First-principles data

tetragonal PbZnGeSe₄ (I4̄, #82) by PET-MAD-S 1.6+D3(BJ) (machine-learned potential) => min. optical phonon freq. at Γ (imag. as negative) 39.00 cm^-1
rhombohedral Na₂V₃Cl₈ (R3̄m, #166) by SevenNet-0 (machine-learned potential) (remark: not the ground state) => min. optical phonon freq. at Γ (imag. as negative) 62.65 cm^-1
SnSiO4 (Cmmm), -1.5% biaxial strain in the (100) plane by GGA-PBE => min. optical phonon freq. at Γ (imag. as negative) 146.5 cm^-1
tetragonal Ti₄Ru₅Ni (P4/mmm, #123) by MACE-MPA-0 (machine-learned potential) => min. optical phonon freq. at Γ (imag. as negative) 64.67 cm^-1
trigonal Ag₂CuBr₃ (P3̄m1, #164) by PBE+D3(BJ) => min. optical phonon freq. at Γ (imag. as negative) 39.09 cm^-1
trigonal ordered MgS₀.₇₅Te₀.₂₅ (P3m1, #156) by PBEsol+D3 => min. optical phonon freq. at Γ (imag. as negative) 41.24 cm^-1
wurtzite GaP, uniaxial strain ∥ [112̄0]: -0.5% by GFN1-xTB (tight binding) => min. optical phonon freq. at Γ (imag. as negative) 71.52 cm^-1
Ga4Al3Sb7 (R3m) by PET-OMat-S (machine-learned potential) => min. optical phonon freq. at Γ (imag. as negative) 25.79 cm^-1